DFT results

[Cr(C3H3O4)(H2O)4]2+ in water, octahedral, quartet, ligand bound by 2 carboxyl O, protonated at carboxyl O; ligand, in any protonation state: malonate | ωB97M-V/SMD//B3LYP-D4 with no outer waters | intrinsic atomic orbital charge on Cr: 1.58 e | intrinsic atomic orbital charge on the malonate ligand: -0.40 e | mean intrinsic atomic orbital charge per water ligand: 0.21 e | intrinsic atomic orbital charge on the most positive H: 0.453 e | spin population on Cr: 2.92